DFT results

Q: What does rev-vdW-DF2 give for Cu_2 on H-terminated Si(100)-(2×1), one H per dimer atom (unreacted with the surface) (remark: the same calculation in r2SCAN+rVV10 missed its lab check; an atom lies within the surface)?
A: The energy of the heaped or upright form less the flat-lying form is 0.33 eV.

Q: What does r2SCAN+rVV10 give for a 5-atom Mo cluster on the bare AlN(101̄0) surface (unreacted with the surface) (remark: this method missed its lab check; a larger cell may hold a lower, longer shape)?
A: The energy of the heaped or upright form less the flat-lying form is 1.16 eV.

Q: What does r2SCAN+rVV10 give for a 6-atom Ir cluster on the bare TiN(100) surface (unreacted with the surface) (remark: this method missed its lab check; a larger cell may hold a lower, longer shape)?
A: The energy of the heaped or upright form less the flat-lying form is -0.77 eV.

Task: estimate the PBEsol result for a 4-atom Pd cluster on bare θ-TaN(0001), ending in Ta (unreacted with the surface) (remark: the same calculation in r2SCAN+rVV10 missed its lab check; a larger cell may hold a lower, longer shape).
Answer: energy of the heaped or upright form less the flat-lying form 2.67 eV

Task: estimate the PBEsol result for 2-atom antimony nucleus on α-cristobalite SiO₂(101) bearing 4.9 single (non-geminal) silanols per nm² (unreacted with the surface) (remark: the same calculation in r2SCAN+rVV10 missed its lab check).
Answer: energy of the heaped or upright form less the flat-lying form 0.03 eV

Task: estimate the RPBE result for Pt_5 cluster adsorbed on Al(111) (unreacted with the surface) (remark: the same calculation in r2SCAN+rVV10 missed its lab check; a larger cell may hold a lower, longer shape; rests on an intact structure that is metastable against reacting with the surface).
Answer: energy of the heaped or upright form less the flat-lying form 1.53 eV

Task: estimate the rev-vdW-DF2 result for In_3 on α-Al₂O₃(0001) with 15.3 μ-OH per nm² (hydroxylated surface) (unreacted with the surface) (remark: the same calculation in r2SCAN+rVV10 missed its lab check).
Answer: energy of the heaped or upright form less the flat-lying form 0.09 eV

Task: estimate the HSE06+D3(BJ)//r2SCAN+rVV10 result for 2-atom Cu cluster on a free-standing MoS₂ monolayer with 1/16 of the top-layer S atoms removed (unreacted with the surface) (remark: the same calculation in r2SCAN+rVV10 missed its lab check; only one of the forms has an atom in the vacancy; a much lower form may have been missed).
Answer: energy of the heaped or upright form less the flat-lying form 2.14 eV

Task: estimate the rev-vdW-DF2 result for a 2-atom Ni cluster on monolayer WS2 (unreacted with the surface) (remark: the same calculation in r2SCAN+rVV10 missed its lab check).
Answer: energy of the heaped or upright form less the flat-lying form 1.68 eV

Q: What does r2SCAN+rVV10 give for a 3-atom Cu cluster on bare Si0.5Ge0.5(100), with buckled dimers (p(2×2)) (unreacted with the surface) (remark: this method missed its lab check; may include a change of the surface itself; an atom lies within the surface)?
A: The energy of the heaped or upright form less the flat-lying form is 0.10 eV.

Task: estimate the RPBE result for Ir_3 cluster adsorbed on Cu(111) (unreacted with the surface) (remark: the same calculation in r2SCAN+rVV10 missed its lab check).
Answer: energy of the heaped or upright form less the flat-lying form 1.33 eV

Q: What does rev-vdW-DF2 give for a 2-atom W cluster on monolayer WSe2 (unreacted with the surface) (remark: the same calculation in r2SCAN+rVV10 missed its lab check; rests on an intact structure that is metastable against reacting with the surface)?
A: The energy of the heaped or upright form less the flat-lying form is 0.11 eV.

Task: estimate the rev-vdW-DF2 result for a 3-atom Bi cluster on bare monoclinic HfO2(-111) (unreacted with the surface) (remark: the same calculation in r2SCAN+rVV10 missed its lab check; the heaped form may be barely stable, or a saddle).
Answer: energy of the heaped or upright form less the flat-lying form 1.22 eV

Task: estimate the RPBE result for Ru_5 cluster adsorbed on Mo(110) (unreacted with the surface) (remark: the same calculation in r2SCAN+rVV10 missed its lab check).
Answer: energy of the heaped or upright form less the flat-lying form 1.93 eV

Q: What does r2SCAN+rVV10 give for a 4-atom W cluster on monolayer h-BN (unreacted with the surface) (remark: this method missed its lab check; the flat form isn't level)?
A: The energy of the heaped or upright form less the flat-lying form is -0.03 eV.

Q: What does RPBE give for Bi_6 cluster adsorbed on Ta(110) (unreacted with the surface) (remark: the same calculation in r2SCAN+rVV10 missed its lab check; a larger cell may hold a lower, longer shape)?
A: The energy of the heaped or upright form less the flat-lying form is 4.34 eV.